According to DFT-PBEsol, the monoclinic silver(I) carbonate(001) surface (9.8 Å thick layer) has a surface energy of 0.34 J/m^2.